Crystal; Case; Functional; Remark; Result
amorphous InGaZnO4 with a low mass density of 5.24 g cm⁻³; "O atom (neighbours Ga at 1.83 Å (which has 4 O), Zn at 2.02 Å (4 O), In at 2.08 Å (5 O); 2.63 Å from the defect) at interstitial H (charge -1; as H on metal; nearest metals Ga at 1.5 Å, Ga at 2.8 Å, Zn at 3.0 Å, Ga at 3.1 Å and Zn at 3.7 Å)"; HSE06 on r²SCAN geometries; "such values missed their lab check; a learned potential made the glass; usually not the lowest form at this charge"; "electric quadrupole coupling constant C_Q of the O-17 nucleus 4.20 MHz; EFG asymmetry parameter η 0.73"
hydroxylated monoclinic ZrO2(-111) facet bearing 4.5 bridging OH groups per square nanometer; "reaction BuSH → SBu* + H* (by S-H scission; BuSH = butanethiol), 1.33 nm² slab cell, gas phase at 10 Pa"; transition-state theory on HSE06-D3(BJ)//r²SCAN+rVV10; "r2SCAN+rVV10 missed its lab check on sticking probabilities; includes a rearrangement of the surface"; decadic logarithm of the rate coefficient in s⁻¹ for reaction out of the adsorbed state at 250 °C 11.6
a 2-atom Cu cluster on monolayer MoS2; lowest form found, unreacted with the surface; rev-vdW-DF2; the same calculation in r2SCAN+rVV10 missed its lab check; "binding energy per atom relative to isolated adatoms (positive = bound) 0.37 eV; ΔE for detaching one adatom to infinite separation on the surface 0.74 eV; ΔE per atom relative to bulk metal 1.83 eV; average binding energy per atom of the supported cluster, free-atom reference (positive = bound) 1.77 eV"
Cu substituting for Co at the Σ5 (310)[001] symmetric tilt grain boundary in fluorite CoSi2; 1.12 solute atoms per nm²; GGA-PBEsol; "not checked against measurements; a lower structure may exist"; energy of segregation from the same kind of site in bulk CoSi2 to the most stable site (negative if bound) -0.73 eV